Computed values

- Cd2ZnSTe2(010) surface (space group Cm), 8.8 Å thick film: LDA (remark: doubtful: it includes the strain energy of another functional's geometry) surface energy 0.38 J/m2
- Ba2PdO3(100) surface (space group Immm), 7.7 Å thick film: r²SCAN surface energy 1.03 J/m2
- LiPd2Sb(110) surface (space group Fm-3m), 9.0 Å thick film: WC surface energy 0.96 J/m2
- LiAsSe2(110) surface (space group C2/m), 5.4 Å thick film: r²SCAN (remark: doubtful: it includes the strain energy of another functional's geometry) surface energy 0.11 J/m2
- Ga2AlNAs2 (space group I-4m2), (100) surface, 7.6 Å film: PET-OMat-S+D3(BJ) (machine-learned potential) surface energy 0.80 J/m2
- yttrium orthoaluminate (YAlO3) (space group R-3c), (11-20) face, 8.0 Å thick film: GGA-PBE surface energy 1.22 J/m2
- cotunnite-type calcium hydride(010) surface, 5.4 Å thick film: PET-OMat-S (machine-learned potential) surface energy 0.67 J/m2
- NbVO5 (space group Cm), (010) surface, 3.7 Å film: PET-OMat-S (machine-learned potential) surface energy 0.47 J/m2
- Ag2CuSn (space group P21/m), (010) surface, 9.1 Å film: PET-MAD-S 1.6 (machine-learned potential) surface energy 0.80 J/m2
- NbMoN2 (space group P-6m2), (11-20) surface, 7.4 Å film: PET-OMAD-S (machine-learned potential) surface energy 1.93 J/m2
- CsCl-type TiRu(110) surface, 8.6 Å thick film: LDA (remark: doubtful: it includes the strain energy of another functional's geometry) surface energy 3.02 J/m2
- B2 W0.5Mo0.5(110) surface (space group Pm-3m), 13.3 Å thick film: GGA-PBEsol surface energy 3.35 J/m2
- VW2Si6 (space group C2/m), (010) surface, 9.0 Å film: MACE-MPA-0 (machine-learned potential) surface energy 1.88 J/m2
- ordered InAs0.8Sb0.2(11-20) surface (space group R3m), 8.7 Å thick film: GGA-PBEsol surface energy 0.48 J/m2
- GeSi4C(010) surface (space group Imm2), 3.7 Å thick film: revPBE (remark: doubtful: it includes the strain energy of another functional's geometry) surface energy 0.89 J/m2
- rutile-type tungsten dioxide(100) surface, 12.5 Å thick film: WC surface energy 1.86 J/m2
- ZrTiN2 (space group P-6m2), (11-20) surface, 9.1 Å film: PET-OMat-S (machine-learned potential) surface energy 2.06 J/m2
- FeCo6(11-20) surface (space group R-3m), 3.7 Å thick film: MACE-MPA-0 (machine-learned potential) surface energy 2.51 J/m2
- polar orthorhombic zirconia(100) surface, 7.9 Å thick film: LDA (remark: doubtful: it includes the strain energy of another functional's geometry) surface energy 1.66 J/m2 [measured: ZrO2 (amorphous): mean surface energy = 0.7 J/m² (surface enthalpy, derived from experimental data)]
- CuAl2-type Ta2Ni(101) surface (space group I4/mcm), 5.7 Å thick film: GGA-PBE surface energy 2.71 J/m2
- IrCuAl4(100) surface (space group I422), 12.1 Å thick film: GGA-PBEsol surface energy 1.76 J/m2
- HgZn4Se4Te (space group Imm2), (100) surface, 6.3 Å film: r2SCAN+D4 (remark: doubtful: it includes the strain energy of another functional's geometry) surface energy 0.45 J/m2
- W (space group Im-3m), (111) surface, 7.3 Å film: LDA (VWN) (remark: doubtful: it includes the strain energy of another functional's geometry) surface energy 4.10 J/m2 [measured: W (Im-3m): mean surface energy = 2.9 J/m²]
- Fe2Co2PtNi(110) surface (space group P4/mmm), 4.1 Å thick film: EAM (force field) surface energy 2.09 J/m2